formula; symmetry; case; functional; remark; electron effective mass m* [mₑ]
C5H12O4; I-4; at 8 GPa; LDA; -; 0.81
C₁₀H₈N₂; P2₁/c; at 1.5 GPa; r2SCAN+rVV10; -; 3.36
Ca₂TeF₂; P3̄m1; -; AM05; -; 0.55
zinc aluminate spinel; -; -; HSE06; -; 0.37
LiNaK₄B₂P₄; Cm; at 1 GPa; PBEsol; -; 0.91
SrPS₄; P1̄; -; HSE06; doubtful; 1.80
SrPb5Te6; C2/m; +3% biaxial strain in the (001) plane, other dimensions held; PBEsol; -; 0.18
aluminum tetraoxycarbide; Cmc2₁; +1% uniaxial strain along [001]; LDA; -; 0.40
Tl3SeO4F; I4/mcm; +2.4% uniaxial strain along [001], other dimensions held; PBEsol; -; 0.52
In2GaSe2S; P3m1; -; GLLB-SC; -; 0.16
Al₅As₃Se₃; Pmm2; at 0.5 GPa; r2SCAN; doubtful; 0.34
C₃H₉ClSi; P2₁/m; at 1.5 GPa; r2SCAN+rVV10; doubtful; 1.03
TiSi₂O₆; C2; -; PBEsol; doubtful; 5.78
Al₂BaGeO₆; R3̄; -; HSE06; -; 0.54
AlZn₃ScO₆; R3m; -; PBEsol; -; 0.32
Ga₂CdZn₃N₂O₄; P1; +0.75% uniaxial strain along [100]; PBEsol; -; 0.12
W2MoSe6; P-6m2; at 1 GPa; r2SCAN+D3(BJ); -; 0.56
NbVO₅; P4/nmm; +1.5% uniaxial strain along [100]; r2SCAN+rVV10; doubtful; 1.53
Cd6S5Te; R3; +1% uniaxial strain along [1-100]; PBEsol; -; 0.10
PdTi₂S₆; P1̄; -; HSE06+D3; -; 0.40
CoI3; C2/m; +0.8% uniaxial strain along [010]; r2SCAN+rVV10; doubtful; 1.22
C₂N₂S; Pbca; -; rVV10; -; 1.69
C2H2N4O12; P21/c; -; r2SCAN+D3(BJ); -; 7.79
C₂N₄O₄S₃; C2/c; -3% biaxial strain in the (001) plane; r2SCAN+D3(BJ); -; 2.60